Computed values

At the r²SCAN level, Bi2MgI2 [R-3m] shows a magnetic moment of 0.00 μB/atom.
At the GGA-PBEsol level, Heusler LiPd2Ga [Fm-3m] shows a magnetic moment of 0.00 μB/atom.